HSE06 on r2SCAN geometries predicts that an O atom (neighbours Ga at 1.82 Å (which has 4 O), Zn at 1.94 Å (4 O), Zn at 2.00 Å (4 O), Zn at 2.27 Å (4 O); 2.47 Å from the defect) at interstitial H (charge 0; as H on metal; nearest metals Zn at 1.8 Å, Zn at 1.8 Å, Zn at 2.5 Å, Zn at 2.6 Å and Ga at 2.8 Å) in reduced-density amorphous InGaZnO₄ (ρ = 5.53 g cm⁻³) (remark: a learned potential made the glass; the structure isn't a minimum in HSE06; this form is never the stable one in HSE06) has a local s spin magnetization inside the PAW sphere of 0.005 electrons and a p-projected spin density integrated over the atomic PAW sphere of 0.100 electrons.